DFT results

crystal  system  method  remark  C 1s binding energy (referenced to the vacuum level of the adsorbate-free surface, calibrated to one measured line) [eV]
OH-terminated m-HfO₂(-111) (terminal OH: 2.3 nm⁻², bridging OH: 2.3 nm⁻²)  C atom (in C5HF6O2; bonded to H and 2 C) of reacted hexafluoroacetylacetone (enol) (split into C5HF6O2 (on Hf) and H (on O)), coverage 0.76 per nm²  r²SCAN ΔSCF on r²SCAN+rVV10 geometries  its lab check passed, but had no case like this; other products may be lower  290.12